Simulation summary

compound & space group & system & theory & remark & result \\
\hline
cubic Ir & #225 & freestanding 1.16 nm thick membrane with (100) surface orientation, made, 6 atomic layers, with 6.7 N atoms/nm² adsorbed in an ordered layer on the top face, 300 K, current along [011] & PBEsol + non-self-consistent spin-orbit coupling on rescaled r2SCAN geometries & not checked against measurements & ballistic conductance per width (Fermi level shifted by -0.2 eV) 17.1 G₀/nm; ballistic conductance per width (Fermi level shifted by -0.1 eV) 16.2 G₀/nm; ballistic conductance per width (Fermi level shifted by +0.1 eV) 16.6 G₀/nm; ballistic conductance per width (Fermi level shifted by +0.2 eV) 15.9 G₀/nm \\
Mo & Im-3m & free-standing 0.63 nm thick (100) film, 4 atomic layers, with 10.1 N atoms/nm² adsorbed in an ordered layer on the top face, 300 K, current along [001] & r2SCAN & not checked against measurements; magnetic here, unlike the bulk, perhaps spuriously; functionals differ widely on its moments & ballistic conductance per width 8.20 G₀/nm; ballistic conductance per cross-sectional area 1.01 ×10¹⁵ S/m²; ratio to the bulk's ballistic conductance per area 0.818; ratio to the bulk's conductivity (at the same constant relaxation time) 0.468; share of the ballistic conductance in the majority spin channel 52 %; ratio to the clean film's ballistic conductance (along the same crystal direction) 0.834 \\
cubic Ta & #229 & freestanding 1.87 nm thick membrane with (110) surface orientation, made, 8 atomic layers, 300 K, current along [1-1-1] & PBEsol on rescaled r2SCAN geometries & not checked against measurements & ballistic conductance per width 33.3 G₀/nm; ballistic conductance per cross-sectional area 1.39 ×10¹⁵ S/m²; ratio to the bulk's ballistic conductance per area 0.771; ratio to the bulk's conductivity (at the same constant relaxation time) 0.612 \\
Rh & Fm-3m & free-standing 1.21 nm thick (110) film, 9 atomic layers, with 9.8 O atoms/nm² adsorbed in an ordered layer on the top face, 300 K, current along [001] & r2SCAN & not checked against measurements; magnetic here, unlike the bulk, perhaps spuriously; functionals differ widely on its moments; another spin state competes & ballistic conductance per width 18.1 G₀/nm; ballistic conductance per cross-sectional area 1.16 ×10¹⁵ S/m²; ratio to the bulk's ballistic conductance per area 0.487; ratio to the bulk's conductivity (at the same constant relaxation time) 0.247; share of the ballistic conductance in the majority spin channel 54 %; ratio to the clean film's ballistic conductance (along the same crystal direction) 0.796 \\
cubic Cu & #225 & freestanding 0.72 nm thick membrane with (100) surface orientation, made, 4 atomic layers, with 7.8 H atoms/nm² adsorbed in an ordered layer on the top face, 300 K, current along [011] & PBEsol on rescaled r2SCAN geometries & not checked against measurements & ballistic conductance per width 6.27 G₀/nm; ballistic conductance per cross-sectional area 0.681 ×10¹⁵ S/m²; ratio to the bulk's ballistic conductance per area 0.576; ratio to the bulk's conductivity (at the same constant relaxation time) 0.391; ratio to the clean film's ballistic conductance (along the same crystal direction) 0.552 \\
orthorhombic TiSi2 & #70 & freestanding 0.87 nm thick membrane with (111) surface orientation, made, with a the shortest axis and c the longest, 14 atomic layers, both faces Si-terminated and cut 0.28 Å above the next Si layer, 300 K, current along [1-10] & PBEsol on rescaled r2SCAN geometries & not checked against measurements; partly reconstructed from the ideal cut & ballistic conductance per width (Fermi level shifted by -0.2 eV) 5.61 G₀/nm; ballistic conductance per width (Fermi level shifted by -0.1 eV) 5.04 G₀/nm; ballistic conductance per width (Fermi level shifted by +0.1 eV) 4.53 G₀/nm; ballistic conductance per width (Fermi level shifted by +0.2 eV) 3.81 G₀/nm \\
cubic CoSi2 & #225 & freestanding 1.74 nm thick membrane with (111) surface orientation, made, 17 atomic layers, both faces Si-terminated and cut 1.53 Å above the next Si layer, 300 K, current along [1-21] & r2SCAN & not checked against measurements & ballistic conductance per width (Fermi level shifted by -0.2 eV) 17.9 G₀/nm; ballistic conductance per width (Fermi level shifted by -0.1 eV) 16.3 G₀/nm; ballistic conductance per width (Fermi level shifted by +0.1 eV) 15.9 G₀/nm; ballistic conductance per width (Fermi level shifted by +0.2 eV) 15.1 G₀/nm \\
tetragonal CuAl2 & #140 & freestanding 0.37 nm thick membrane with (101) surface orientation, made, 6 atomic layers, both faces Al-terminated and cut 0.34 Å above the next Cu layer, 300 K, current along [010] & PBEsol on rescaled r2SCAN geometries & not checked against measurements & ballistic conductance per width (Fermi level shifted by -0.2 eV) 5.01 G₀/nm; ballistic conductance per width (Fermi level shifted by -0.1 eV) 4.62 G₀/nm; ballistic conductance per width (Fermi level shifted by +0.1 eV) 4.39 G₀/nm; ballistic conductance per width (Fermi level shifted by +0.2 eV) 4.07 G₀/nm \\
cubic NiSi2 & #225 & freestanding 1.26 nm thick membrane with (100) surface orientation, made, 9 atomic layers, both faces Si-terminated, 300 K, current along [011] & RPBE on rescaled r2SCAN geometries & not checked against measurements & ballistic conductance per width (Fermi level shifted by -0.2 eV) 11.5 G₀/nm; ballistic conductance per width (Fermi level shifted by -0.1 eV) 12.0 G₀/nm; ballistic conductance per width (Fermi level shifted by +0.1 eV) 12.4 G₀/nm; ballistic conductance per width (Fermi level shifted by +0.2 eV) 12.1 G₀/nm \\
cubic RuAl & #221 & freestanding 0.75 nm thick membrane with (100) surface orientation, made, 5 atomic layers, both faces Al-terminated, with 5.6 O atoms/nm² adsorbed in an ordered layer on the top face, 300 K, current along [011] & RPBE on rescaled r2SCAN geometries & not checked against measurements & ballistic conductance per width (Fermi level shifted by -0.2 eV) 5.87 G₀/nm; ballistic conductance per width (Fermi level shifted by -0.1 eV) 5.94 G₀/nm; ballistic conductance per width (Fermi level shifted by +0.1 eV) 4.69 G₀/nm; ballistic conductance per width (Fermi level shifted by +0.2 eV) 4.03 G₀/nm \\
tetragonal TaAs & #109 & freestanding 1.21 nm thick membrane with (100) surface orientation, made, 7 atomic layers, 300 K, current along [001] & RPBE on rescaled r2SCAN geometries & not checked against measurements; functionals differ widely on its moments & ballistic conductance per width 1.75 G₀/nm; ballistic conductance per cross-sectional area 0.111 ×10¹⁵ S/m²; ratio to the bulk's ballistic conductance per area 5.81; ratio to the bulk's conductivity (at the same constant relaxation time) 3.54; share of the ballistic conductance in the majority spin channel 50 % \\
hexagonal Ru & #194 & freestanding 0.41 nm thick membrane with (11-20) surface orientation, made, 3 atomic layers, 300 K, current along [1-100] & RPBE on rescaled r2SCAN geometries & not checked against measurements; functionals differ widely on its moments & ballistic conductance per width (Fermi level shifted by -0.2 eV) 3.22 G₀/nm; ballistic conductance per width (Fermi level shifted by -0.1 eV) 4.25 G₀/nm; ballistic conductance per width (Fermi level shifted by +0.1 eV) 6.82 G₀/nm; ballistic conductance per width (Fermi level shifted by +0.2 eV) 7.47 G₀/nm \\